First-principles data

bare TiN(100), reaction [C6H5O3P]H* + Ru(EtCp)2 → [C6H5O3P]Ru(EtCp)* + EtCpH (Ru(EtCp)2 = bis(ethylcyclopentadienyl)ruthenium) at a full inhibitor layer of phenylphosphonic acid (bound by PhPO3H2 → PC6H6O3* + ½ H2; 4.5 per nm²), less one molecule per cell,, 1.78 nm² cell, gas at 10 Pa by transition-state theory on rev-vdW-DF2//r2SCAN+rVV10 (remark: not checked against measurements; a higher saddle may lie on the way; no saddle was found; the products lie above the transition state; with estimated vibrations) → log10 of the reactive sticking probability at 250 °C -25.8
bare W(110) surface, reaction Hf(OiPr)4 → Hf(OiPr)3* + OiPr* (Hf(OiPr)4 = tetraisopropoxohafnium) at a full inhibitor layer of butanethiol (bound by BuSH → C4H9S* + ½ H2; 6.1 per nm²), less one molecule per cell,, surface cell area 1.48 nm², p = 10 Pa by transition-state theory on r2SCAN+rVV10 (remark: not checked against measurements; from a constrained structure, not a true saddle; the reference layer relaxed to a lower form; with estimated vibrations) → log10 of the first-order pre-exponential factor for reaction of the adsorbed species in s⁻¹ at 250 °C 10.3, log10 of the rate constant from the adsorbed state in s⁻¹ at 250 °C -45.2